Calculated properties

When an O vacancy with 2 N in place of 2 O beside it near the interface of orthorhombic Hf0.5Zr0.5O2(100) on amorphous SiO2 (offset 0.7 Å from interface no. 1 toward the interior of the orthorhombic Hf0.5Zr0.5O2) is calculated with hybrid DFT (HSE06) (remark: one site in one model), the net spin moment (charge state 0) is 0.00 μB.
When As on Al's site near the interface of Al2O3 on cation-terminated In0.5Ga0.5As(001) (5.8 Å into the amorphous Al2O3 from interface 1, the upper cation-terminated (001) face of In0.5Ga0.5As against Al2O3, at a site bonded to 5 O) is calculated with hybrid DFT (HSE06) (remark: one site in one model), the net spin moment (charge state +1) is 1 μB, the length of the As atom's shortest bond, to O (charge state +1) is 1.812 Å, the intrinsic atomic orbital (IAO) charge of the As atom (charge state +1) is 1.65 e and the largest Hirshfeld spin of one atom, on As (charge state +1) is 0.34 μB.